DFT results

nickel monosilicide [Pmmn]
functional: r2SCAN meta-GGA
lowest optical phonon frequency at Γ (imaginary shown as negative): 180.0 cm⁻¹

CsK5S6 [Amm2]
functional: PET-OMAD-S (machine-learned potential)
lowest optical phonon frequency at Γ (imaginary shown as negative): 66.84 cm⁻¹